compound; symmetry; functional; electron effective mass m* [m0]
GaAlAs2; Pmc21; vdW-DF-C09; 0.09
ZnAlPS; R3m; BLYP; 0.19